Computed values

DFT (r2SCAN) predicts that RbLaW2O8 (rubidium lanthanum tungstate) (space group No. 12) has a mean on site force constant (Rb) of 54 N/m, a mean on site force constant (La) of 159 N/m, a mean on site force constant (W) of 795 N/m and a mean on site force constant (O) of 246 N/m. DFT (r2SCAN) gives WAl6Ca4O16 (space group No. 82) a strongest Raman line of 969 cm-1, a strongest Raman line percent of area of 22, a strongest Raman line efficiency of 25 ×10⁻⁹ per cm per sr, a total Raman efficiency of 110 ×10⁻⁹ per cm per sr and a mean electronic permittivity of 2.63. DFT (r2SCAN) gives the selenium 3d core state in SiSe2 (silicon diselenide) (space group No. 14) (reference: 2H-NbSe2, in space group 194) a binding energy from the valence band top of 53.54 eV, a binding energy shift of 0.44 eV, an initial state part of the shift of -0.56 eV and a screening part of the shift of 1.00 eV. DFT (r2SCAN) predicts that ordered Zr0.25Ti0.75N (space group No. 221) has a zero point swelling of 0.71 % of volume, a volume at 300 K of 10.36 Å³/atom, a density at 300 K of 5.83 g/cm³, a static bulk modulus of 279 GPa, a bulk modulus at 0 K of 272 GPa and a bulk modulus at 300 K of 268 GPa. DFT (r2SCAN) gives La3NS3 (space group No. 62) a mean on site force constant (La) of 139 N/m, a mean on site force constant (N) of 137 N/m and a mean on site force constant (S) of 84 N/m. r2SCAN + spin-orbit coupling predicts that PtK2As2 (space group No. 63) (remark: The undoped crystal's own electrons and holes change the coefficient by 10 μV/K or more up to 10¹⁸ per cm³ at 300 K, up to 10²⁰ at 600 K and up to 10²⁰ at 900 K, and the second set's often at heavier doping and lower temperature too. Those values hang on the gap, and on giving electrons and holes the same relaxation time. r2SCAN usually makes a gap too narrow. HSE06 gives these bands a gap of 0.86 eV) has a undoped carriers of each sign (300 K) of 2.4e+17 per cm³, a undoped carriers of each sign (600 K) of 1.5e+19 per cm³ and a undoped carriers of each sign (900 K) of 6.6e+19 per cm³. DFT (r2SCAN) gives Mg3MoN4 (space group C2/m) an electronic permittivity of 5.29, an ionic permittivity of 6.86, a refractive index of 2.30, a birefringence of 0.094, a reflectance below the gap of 0.155 and an electronic polarisability of 13.7 Å³ per formula unit. DFT (r2SCAN) predicts that AlPO4 (aluminum phosphate) (space group No. 82) has a rms displacement along one axis at 0 K (Al) of 0.047 Å, a rms displacement along one axis at 0 K (P) of 0.043 Å and a rms displacement along one axis at 0 K (O) of 0.064 Å.